Relaxed structures from a DFT study of interstitial P in Ge4SeS3 (P-1)

They can include metastable forms and reference structures, such as a clean host or a free molecule. Learned potentials proposed many of the starting structures, and made any amorphous part.

A periodic cell (Ge32PS24Se8, charge +2, net moment 1 μB), relaxed in DD-RSH-CAM:
65
Lattice="2.3529 -11.3034 -0.0003 -11.5463 -0.0593 -0.0006 -3.515 2.8268 -10.6645" pbc="T T T"
Ge -11.58 1.08 -9.585
Ge -8.061 -1.752 -9.508
Ge -5.808 1.133 -9.458
Ge -6.859 -7.39 -9.42
Ge -1.171 -7.338 -9.44
Ge -10.408 -4.549 -9.413
Ge -2.3 -1.757 -9.411
Ge -4.622 -4.548 -9.348
S -10.455 -2.125 -9.188
S -9.257 -7.835 -9.113
S -3.533 -7.737 -9.135
S -12.8 -4.993 -9.126
S -4.675 -2.113 -9.078
S -13.917 0.633 -9.078
S -8.186 0.667 -9.148
S -7.024 -4.998 -9.039
S -10.816 0.528 -7.112
S -5.497 0.767 -7.076
S -4.093 -4.932 -7.006
S -10.01 -4.699 -7.009
Se -7.585 -2.113 -6.976
Se -6.367 -7.83 -6.936
Se -0.667 -7.701 -6.937
Se -1.723 -2.1 -6.931
Ge -9.708 -7.261 -6.811
Ge -10.722 -2.119 -6.79
Ge -8.231 0.992 -6.75
Ge -2.969 1.06 -6.762
Ge -3.885 -7.321 -6.739
Ge -7.583 -4.621 -6.688
Ge -1.717 -4.622 -6.727
Ge -5.111 -1.626 -6.737
P -9.829 -9.627 -6.085
Ge -4.097 -9.536 -4.009
Ge -7.664 -6.798 -3.974
Ge -1.922 -6.74 -4.004
Ge -11.046 -3.955 -4.001
Ge -5.329 -3.863 -3.999
Ge -8.793 -1.179 -3.966
Ge -3.126 -1.097 -3.962
Ge -9.434 -9.925 -3.752
Se -10.928 -6.475 -3.815
Se -5.174 -6.402 -3.758
Se -6.277 -0.764 -3.781
S -1.743 -9.151 -3.723
S -8.677 -3.576 -3.698
S -2.956 -3.481 -3.689
Se -12.033 -0.974 -3.719
S -7.308 -9.256 -3.572
S 1.187 -9.166 -1.794
S -4.51 -9.19 -1.613
S -8.071 -6.35 -1.611
S -2.306 -6.308 -1.623
S 0.015 -3.601 -1.615
S -5.785 -3.53 -1.621
S -3.473 -0.666 -1.584
S -9.141 -0.792 -1.528
Ge -1.247 -9.56 -1.387
Ge -10.429 -6.765 -1.33
Ge -4.655 -6.767 -1.255
Ge -8.168 -3.933 -1.335
Ge -2.406 -3.905 -1.33
Ge -5.845 -1.118 -1.269
Ge -11.528 -1.272 -1.155
Ge -6.838 -9.668 -1.142

A periodic cell (Ge32PS24Se8, charge +1), relaxed in DD-RSH-CAM:
65
Lattice="2.3529 -11.3034 -0.0003 -11.5463 -0.0593 -0.0006 -3.515 2.8268 -10.6645" pbc="T T T"
Ge -4.655 -4.427 -9.982
Ge -8.245 -1.589 -9.618
Ge -6.778 -7.624 -9.39
Ge -12.513 -7.54 -9.406
Ge -10.253 -4.641 -9.397
Ge -2.359 -1.718 -9.412
S -6.952 -5.055 -9.348
Ge -11.589 0.922 -9.283
Ge -5.766 1.042 -9.308
S -3.366 -7.847 -9.184
S -9.153 -7.963 -9.061
S -12.599 -5.102 -9.065
S -4.729 -2.164 -9.145
S -10.505 -2.258 -9.031
S -14.019 0.617 -8.982
S -8.241 0.784 -9.048
S -3.945 -5.194 -7.605
Ge -7.343 -4.367 -7.249
S -9.478 -5.135 -6.967
Se -6.262 -7.798 -6.877
Se -0.459 -7.75 -6.889
Se -1.869 -2.166 -6.912
Se -7.62 -2.029 -6.934
S -11.045 0.587 -6.939
S -5.478 1.036 -6.917
Ge -3.64 -7.789 -6.799
Ge -1.661 -4.679 -6.767
Ge -5.06 -1.872 -6.779
Ge -9.433 -7.593 -6.691
Ge -8.647 0.976 -6.653
Ge -10.886 -1.812 -6.637
Ge -3.061 1.016 -6.609
P -5.23 -4.289 -6.239
Ge -9.935 -9.604 -3.956
Ge -1.928 -6.783 -3.981
Ge -4.169 -9.561 -3.928
Ge -7.722 -6.815 -3.905
Ge -11.099 -3.932 -3.909
Ge -8.888 -1.183 -3.9
Ge -3.153 -1.127 -3.932
Se -10.965 -6.466 -3.709
Se -5.207 -6.428 -3.672
Ge -5.448 -3.911 -3.687
Se -12.159 -0.832 -3.702
Se -6.361 -0.792 -3.682
S -7.572 -9.212 -3.628
S -1.793 -9.17 -3.649
S -8.744 -3.567 -3.559
S -3.059 -3.543 -3.632
S -4.653 -9.204 -1.578
S 1.137 -9.193 -1.593
S -2.394 -6.309 -1.59
S -0.081 -3.534 -1.565
S -8.072 -6.388 -1.538
S -9.278 -0.742 -1.539
S -3.516 -0.7 -1.545
Ge -7.032 -9.627 -1.286
Ge -1.244 -9.597 -1.315
Ge -2.485 -3.874 -1.295
Ge -10.427 -6.847 -1.247
Ge -4.778 -6.79 -1.225
Ge -8.296 -3.963 -1.172
S -5.881 -3.504 -1.246
Ge -5.897 -1.06 -1.171
Ge -0.109 -1.116 -1.207

A periodic cell (Ge32PS24Se8, net moment 1 μB), relaxed in DD-RSH-CAM:
65
Lattice="2.3529 -11.3034 -0.0003 -11.5463 -0.0593 -0.0006 -3.515 2.8268 -10.6645" pbc="T T T"
Ge -2.258 -1.782 -9.485
Ge -11.443 1.021 -9.458
Ge -6.863 -7.39 -9.431
Ge -1.058 -7.39 -9.438
Ge -10.318 -4.624 -9.365
Ge -8.069 -1.754 -9.432
Ge -5.717 1.052 -9.427
Ge -4.542 -4.606 -9.343
S -13.853 0.601 -9.341
S -9.223 -7.865 -9.109
S -12.702 -5.031 -9.082
S -10.43 -2.211 -9.079
S -4.63 -2.196 -9.098
S -8.113 0.661 -9.092
S -3.43 -7.844 -9.032
S -6.924 -4.992 -9.044
S -10.965 0.628 -7.072
S -5.153 0.651 -7.11
Se -0.564 -7.77 -6.979
S -9.771 -5.044 -7.016
S -3.995 -5.016 -6.998
Se -1.792 -2.092 -6.96
Ge -2.763 0.996 -6.98
Se -6.364 -7.788 -6.942
Se -7.544 -2.122 -6.942
Ge -9.599 -7.451 -6.73
Ge -3.846 -7.411 -6.657
Ge -7.414 -4.649 -6.677
Ge -1.623 -4.628 -6.713
Ge -10.829 -1.757 -6.705
Ge -5.021 -1.735 -6.731
Ge -8.596 0.98 -6.73
S -0.875 -9.896 -4.384
Ge -7.671 -6.867 -3.954
Ge -11.11 -3.89 -3.975
Ge -5.18 -3.881 -3.997
Ge -8.879 -1.12 -3.956
Ge -9.923 -9.527 -3.945
Ge -3.142 -1.094 -3.933
Ge -4.363 -9.473 -3.766
Ge -2.053 -6.542 -3.804
Se -12.144 -0.759 -3.781
Se -11.048 -6.422 -3.723
Se -5.176 -6.407 -3.709
S -2.816 -3.695 -3.659
S -8.722 -3.527 -3.673
Se -6.372 -0.673 -3.71
S -7.383 -9.226 -3.606
P -2.088 -8.891 -3.093
S 1.151 -9.152 -1.587
S -8.1 -6.364 -1.601
S -5.761 -3.526 -1.63
S -0.018 -3.512 -1.609
S -9.26 -0.694 -1.596
S -3.487 -0.674 -1.545
S -4.722 -9.116 -1.433
S -2.385 -6.256 -1.447
Ge -7.102 -9.57 -1.253
Ge -8.163 -3.936 -1.346
Ge -2.435 -3.837 -1.311
Ge -11.614 -1.16 -1.254
Ge -10.469 -6.788 -1.249
Ge -4.77 -6.679 -1.171
Ge -5.854 -1.124 -1.231
Ge -1.134 -9.64 -0.927

A periodic cell (Ge32PS24Se8, charge -1), relaxed in DD-RSH-CAM:
65
Lattice="2.3529 -11.3034 -0.0003 -11.5463 -0.0593 -0.0006 -3.515 2.8268 -10.6645" pbc="T T T"
Ge -10.318 -4.602 -9.741
Ge -6.759 -7.505 -9.536
Ge -4.431 -4.633 -9.46
Ge -12.572 -7.461 -9.427
Ge -8.025 -1.793 -9.442
Ge -2.257 -1.756 -9.412
Ge -11.425 0.945 -9.387
Ge -5.699 1.024 -9.353
S -9.136 -7.938 -9.251
S -6.805 -5.08 -9.247
S -3.405 -7.849 -9.115
S -12.611 -5.055 -9.062
S -10.375 -2.259 -9.103
S -4.626 -2.204 -9.101
S -13.847 0.607 -9.087
S -8.109 0.621 -9.082
P -9.425 -5.3 -7.597
S -4.096 -4.985 -7.145
S -11.053 0.795 -7.056
Se -6.33 -7.81 -7.016
Se -0.486 -7.785 -6.961
Se -7.516 -2.219 -6.974
S -5.142 0.617 -7.028
Ge -9.466 -7.64 -6.886
Ge -7.168 -4.752 -6.888
Se -1.752 -2.125 -6.896
Ge -3.835 -7.326 -6.772
Ge -1.561 -4.674 -6.688
Ge -10.737 -1.828 -6.722
Ge -5.006 -1.798 -6.739
Ge -8.695 0.965 -6.723
Ge -2.752 0.986 -6.725
S -10.593 -4.295 -6.253
Ge -7.679 -6.777 -4.083
Ge -9.905 -9.568 -4.007
Ge -4.125 -9.541 -4.005
Ge -1.916 -6.749 -3.954
Ge -5.279 -3.873 -3.974
Ge -3.042 -1.152 -3.998
Ge -8.861 -1.173 -3.95
Se -5.164 -6.406 -3.807
S -7.531 -9.18 -3.747
S -1.761 -9.164 -3.674
Se -10.954 -6.429 -3.703
Ge -11.107 -3.886 -3.702
Se -12.086 -0.799 -3.729
Se -6.339 -0.767 -3.745
S -8.708 -3.552 -3.551
S -2.903 -3.535 -3.625
S -4.637 -9.184 -1.653
S -8.069 -6.377 -1.697
S 1.189 -9.177 -1.628
S -2.279 -6.341 -1.586
S -5.754 -3.564 -1.597
S -9.258 -0.693 -1.596
S -3.445 -0.693 -1.619
Ge -7.034 -9.569 -1.378
Ge -1.197 -9.579 -1.332
Ge -4.674 -6.776 -1.289
S -0.018 -3.49 -1.329
Ge -5.805 -1.149 -1.257
Ge -10.431 -6.82 -1.249
Ge -8.142 -3.979 -1.246
Ge -2.42 -3.93 -1.229
Ge -11.618 -1.114 -1.196

A periodic cell (Ge32PS24Se8, charge +1, net moment 2 μB), relaxed in DD-RSH-CAM:
65
Lattice="2.3529 -11.3034 -0.0003 -11.5463 -0.0593 -0.0006 -3.515 2.8268 -10.6645" pbc="T T T"
Ge -4.698 -4.512 -9.797
Ge -1.076 -7.455 -9.481
Ge -6.887 -7.472 -9.392
Ge -10.336 -4.628 -9.401
Ge -8.167 -1.726 -9.448
Ge -2.301 -1.742 -9.417
Ge -5.806 1.052 -9.367
Ge -11.58 1.02 -9.304
S -3.475 -7.834 -9.191
S -12.709 -5.087 -9.172
S -4.698 -2.168 -9.153
S -9.261 -7.854 -9.051
S -6.985 -5.021 -9.114
S -10.505 -2.194 -9.072
S -8.214 0.675 -9.059
S -13.988 0.59 -9.01
S -3.811 -5.194 -7.391
S -10.029 -4.984 -7.036
S -11.049 0.629 -6.971
S -5.433 0.942 -6.973
Se -6.309 -7.812 -6.907
Se -0.622 -7.782 -6.949
Se -1.81 -2.202 -6.929
Se -7.611 -2.134 -6.901
Ge -3.743 -7.776 -6.8
Ge -1.359 -4.701 -6.798
Ge -7.432 -4.646 -6.797
Ge -5.1 -1.734 -6.836
Ge -9.683 -7.355 -6.701
Ge -10.862 -1.772 -6.691
Ge -8.666 0.963 -6.672
Ge -3.023 1.006 -6.653
P -5.079 -4.096 -6.2
Ge -9.938 -9.583 -3.985
Ge -1.895 -6.802 -3.965
Ge -4.151 -9.592 -3.949
Ge -7.728 -6.792 -3.938
Ge -11.072 -3.925 -3.947
Ge -8.878 -1.177 -3.946
Ge -3.127 -1.145 -3.929
S -7.573 -9.19 -3.656
S -1.779 -9.196 -3.665
Se -10.931 -6.464 -3.741
Se -5.164 -6.468 -3.704
Ge -5.207 -4.007 -3.709
Se -12.162 -0.816 -3.727
Se -6.355 -0.823 -3.713
S -8.713 -3.563 -3.602
S -2.923 -3.565 -3.556
S -4.638 -9.232 -1.586
S 1.139 -9.192 -1.61
S -8.081 -6.381 -1.553
S -0.021 -3.53 -1.576
S -9.287 -0.714 -1.575
S -3.518 -0.694 -1.558
S -2.303 -6.375 -1.545
S -5.835 -3.535 -1.389
Ge -7.039 -9.605 -1.3
Ge -1.244 -9.591 -1.318
Ge -10.443 -6.842 -1.25
Ge -4.701 -6.831 -1.2
Ge -8.243 -3.961 -1.22
Ge -2.387 -3.935 -1.197
Ge -11.645 -1.17 -1.23
Ge -5.898 -1.099 -1.191

A periodic cell (Ge32PS24Se8, charge +1), relaxed in DD-RSH-CAM with forces of up to 0.11 eV/Å left:
65
Lattice="2.3529 -11.3034 -0.0003 -11.5463 -0.0593 -0.0006 -3.515 2.8268 -10.6645" pbc="T T T"
Ge -4.647 -4.582 -9.552
Ge -1.153 -7.407 -9.483
Ge -6.926 -7.443 -9.377
Ge -10.451 -4.572 -9.422
Ge -8.137 -1.753 -9.376
Ge -2.291 -1.75 -9.383
Ge -5.871 1.117 -9.366
Ge -11.643 1.068 -9.297
S -3.541 -7.757 -9.188
S -12.833 -5.056 -9.159
S -9.313 -7.787 -9.056
S -4.659 -2.201 -9.078
S -10.507 -2.125 -9.117
S -8.269 0.658 -9.105
S -6.976 -5.016 -9.03
S -14.052 0.579 -8.995
S -3.909 -5.112 -7.178
S -10.258 -4.88 -7.062
Se -0.672 -7.778 -6.952
S -11.104 0.679 -6.975
S -5.562 1.065 -6.984
Se -6.348 -7.81 -6.907
Se -1.781 -2.217 -6.915
Se -7.611 -2.107 -6.901
Ge -3.781 -7.747 -6.764
Ge -9.76 -7.242 -6.721
Ge -7.546 -4.69 -6.667
Ge -1.298 -4.727 -6.739
Ge -10.863 -1.724 -6.727
Ge -5.038 -1.597 -6.743
Ge -8.714 0.976 -6.712
Ge -3.138 1.005 -6.658
P -5.242 -3.971 -6.097
Ge -9.952 -9.564 -3.985
Ge -4.126 -9.606 -3.972
Ge -1.875 -6.829 -3.95
Ge -11.061 -3.938 -3.993
Ge -8.882 -1.151 -4.011
Ge -3.068 -1.185 -3.962
Ge -7.727 -6.812 -3.944
Se -10.901 -6.467 -3.755
Ge -4.813 -4.288 -3.773
Se -6.346 -0.825 -3.805
S -7.578 -9.198 -3.66
S -1.756 -9.227 -3.672
Se -5.087 -6.641 -3.687
S -8.704 -3.561 -3.707
Se -12.139 -0.799 -3.732
S -2.682 -3.643 -3.545
S -5.767 -3.578 -1.812
S -4.602 -9.308 -1.585
S 1.137 -9.182 -1.606
S -8.077 -6.375 -1.563
S 0.068 -3.544 -1.596
S -9.281 -0.719 -1.612
S -3.497 -0.711 -1.602
S -2.203 -6.456 -1.49
Ge -8.188 -3.969 -1.372
Ge -7.019 -9.625 -1.297
Ge -1.244 -9.595 -1.304
Ge -5.853 -1.136 -1.319
Ge -10.455 -6.831 -1.235
Ge -11.625 -1.184 -1.228
Ge -4.588 -6.912 -1.107
Ge -2.26 -4.033 -1.099

A periodic cell (Ge32PS24Se8, net moment 1 μB), relaxed in HSE06:
65
Lattice="2.3529 -11.3034 -0.0003 -11.5463 -0.0593 -0.0006 -3.515 2.8268 -10.6645" pbc="T T T"
Ge -4.624 -4.519 -9.727
Ge -12.535 -7.537 -9.484
Ge -6.836 -7.43 -9.408
Ge -10.203 -4.645 -9.405
Ge -8.042 -1.753 -9.401
Ge -2.256 -1.731 -9.426
Ge -11.495 1.022 -9.315
Ge -5.677 0.983 -9.35
S -3.373 -7.902 -9.217
S -12.581 -5.1 -9.232
S -9.204 -7.853 -9.061
S -6.906 -5.007 -9.075
S -10.394 -2.219 -9.067
S -4.622 -2.184 -9.114
S -8.093 0.656 -9.052
S -13.895 0.61 -9.032
P -3.671 -5.268 -7.567
S -9.925 -4.993 -7.059
Se -0.581 -7.752 -6.957
Se -1.737 -2.184 -6.956
S -10.937 0.613 -6.994
S -5.292 0.84 -7.009
Se -6.256 -7.796 -6.943
Ge -3.709 -7.612 -6.866
Ge -1.401 -4.682 -6.906
Se -7.511 -2.157 -6.884
Ge -9.637 -7.35 -6.716
Ge -7.385 -4.688 -6.724
Ge -10.781 -1.792 -6.713
Ge -4.972 -1.761 -6.732
Ge -8.55 0.978 -6.694
Ge -2.932 1.03 -6.673
S -4.883 -4.264 -6.281
Ge -9.89 -9.569 -3.986
Ge -4.135 -9.531 -3.95
Ge -1.91 -6.749 -4.002
Ge -8.828 -1.158 -3.955
Ge -7.702 -6.769 -3.931
Ge -11.059 -3.895 -3.933
Ge -3.088 -1.12 -3.93
S -1.764 -9.143 -3.666
Se -10.943 -6.427 -3.726
Se -5.196 -6.383 -3.684
Ge -5.35 -3.848 -3.683
Se -12.116 -0.789 -3.724
Se -6.324 -0.76 -3.705
S -7.534 -9.174 -3.649
S -8.692 -3.541 -3.593
S -2.96 -3.505 -3.556
S -4.606 -9.185 -1.588
S 1.164 -9.165 -1.626
S -8.086 -6.353 -1.56
S -2.33 -6.314 -1.636
S -0.001 -3.514 -1.578
S -9.231 -0.704 -1.589
S -3.485 -0.658 -1.571
Ge -6.987 -9.594 -1.306
Ge -1.215 -9.553 -1.327
S -5.808 -3.513 -1.328
Ge -10.445 -6.827 -1.247
Ge -4.7 -6.769 -1.234
Ge -8.215 -3.937 -1.214
Ge -2.394 -3.907 -1.245
Ge -11.592 -1.159 -1.243
Ge -5.855 -1.073 -1.19

A periodic cell (Ge32PS24Se8, charge -1), relaxed in DD-RSH-CAM:
65
Lattice="2.3529 -11.3034 -0.0003 -11.5463 -0.0593 -0.0006 -3.515 2.8268 -10.6645" pbc="T T T"
Ge -2.267 -1.77 -9.469
Ge -6.858 -7.411 -9.376
Ge -1.101 -7.367 -9.416
Ge -8.08 -1.735 -9.409
Ge -11.465 1.046 -9.436
Ge -5.743 1.095 -9.42
Ge -10.335 -4.608 -9.333
Ge -4.498 -4.618 -9.287
S -13.866 0.606 -9.336
S -9.253 -7.846 -9.08
S -4.626 -2.191 -9.07
S -8.131 0.68 -9.069
S -3.463 -7.811 -8.968
S -12.721 -5.01 -9.037
S -6.895 -5.004 -9.012
S -10.44 -2.191 -9.046
S -5.177 0.668 -7.115
Se -0.578 -7.759 -6.963
S -9.771 -5.023 -6.991
S -10.982 0.651 -7.04
Ge -2.778 1.002 -6.964
Se -6.368 -7.782 -6.859
S -4.001 -5.007 -6.918
Se -7.546 -2.117 -6.92
Se -1.799 -2.086 -6.936
Ge -9.616 -7.439 -6.711
Ge -7.407 -4.646 -6.661
Ge -1.627 -4.619 -6.659
Ge -10.843 -1.732 -6.667
Ge -5.024 -1.712 -6.715
Ge -8.606 0.989 -6.692
Ge -3.853 -7.411 -6.583
S -0.939 -9.892 -4.413
Ge -9.971 -9.513 -3.977
Ge -7.697 -6.862 -3.893
Ge -11.133 -3.871 -3.94
Ge -5.19 -3.849 -3.943
Ge -8.879 -1.086 -3.926
Ge -3.148 -1.057 -3.944
Ge -4.364 -9.435 -3.778
Ge -2.066 -6.547 -3.78
Se -12.133 -0.76 -3.769
Se -11.046 -6.403 -3.704
Se -5.201 -6.377 -3.65
Se -6.369 -0.665 -3.691
S -2.832 -3.679 -3.61
S -8.743 -3.501 -3.637
S -7.436 -9.203 -3.521
P -2.107 -8.887 -3.069
S 1.079 -9.132 -1.604
S -8.127 -6.338 -1.551
S -5.776 -3.505 -1.584
S -0.038 -3.491 -1.578
S -9.259 -0.68 -1.564
S -3.51 -0.625 -1.563
S -4.727 -9.108 -1.418
S -2.396 -6.249 -1.414
Ge -8.186 -3.908 -1.312
Ge -2.46 -3.829 -1.279
Ge -11.628 -1.128 -1.254
Ge -7.101 -9.554 -1.205
Ge 1.04 -6.726 -1.239
Ge -5.86 -1.091 -1.223
Ge -4.773 -6.683 -1.13
Ge -1.214 -9.585 -0.924

A periodic cell (Ge32PS24Se8, charge +2, atomic moments summing to 0.6 μB), relaxed in r2SCAN+rVV10:
65
Lattice="2.3529 -11.3034 -0.0003 -11.5463 -0.0593 -0.0006 -3.515 2.8268 -10.6645" pbc="T T T"
Ge -4.621 -4.546 -9.594
Ge -1.097 -7.378 -9.511
Ge -10.389 -4.554 -9.456
Ge -6.889 -7.438 -9.405
Ge -8.115 -1.719 -9.44
Ge -2.256 -1.712 -9.418
Ge -5.809 1.119 -9.408
Ge -11.569 1.071 -9.348
S -3.495 -7.756 -9.196
S -9.267 -7.797 -9.085
S -12.771 -5.017 -9.149
S -6.955 -4.985 -9.08
S -4.658 -2.16 -9.116
S -10.478 -2.119 -9.145
S -8.201 0.687 -9.13
S -13.97 0.621 -9.039
S -3.859 -5.102 -7.111
S -10.089 -4.921 -7.068
Se -0.622 -7.743 -6.98
S -11.038 0.696 -7.004
S -5.398 0.979 -7.004
Se -6.307 -7.791 -6.931
Se -1.76 -2.162 -6.94
Se -7.611 -2.086 -6.946
Ge -3.762 -7.75 -6.799
Ge -7.55 -4.621 -6.761
Ge -5.107 -1.59 -6.811
Ge -9.7 -7.315 -6.739
Ge -1.27 -4.634 -6.748
Ge -10.829 -1.697 -6.746
Ge -8.658 0.995 -6.722
Ge -2.972 1.059 -6.678
P -5.222 -3.954 -6.085
Ge -4.104 -9.584 -4
Ge -9.936 -9.538 -4.005
Ge -7.722 -6.774 -3.96
Ge -1.846 -6.796 -3.964
Ge -11.049 -3.906 -4.014
Ge -8.874 -1.116 -4
Ge -3.073 -1.115 -3.97
Se -10.881 -6.428 -3.779
Se -12.135 -0.766 -3.751
Se -6.341 -0.799 -3.812
S -7.558 -9.162 -3.697
S -1.734 -9.195 -3.704
Se -5.094 -6.594 -3.726
Ge -4.862 -4.233 -3.738
S -8.687 -3.53 -3.73
S -2.722 -3.572 -3.581
S -5.768 -3.534 -1.756
S -4.589 -9.269 -1.613
S 1.157 -9.154 -1.623
S -8.08 -6.343 -1.583
S 0.076 -3.509 -1.613
S -9.265 -0.68 -1.618
S -3.482 -0.67 -1.606
S -2.206 -6.406 -1.528
Ge -8.202 -3.931 -1.387
Ge -7.01 -9.579 -1.332
Ge -1.228 -9.553 -1.337
Ge -10.454 -6.799 -1.272
Ge -11.617 -1.144 -1.254
Ge -5.847 -1.074 -1.324
Ge -4.598 -6.878 -1.16
Ge -2.257 -3.977 -1.146
